First-principles data

Within r²SCAN+rVV10, FeSe in Cmme (+1.5% uniaxial strain along [010]) is found to have a theoretical E_gap of 0.00 eV.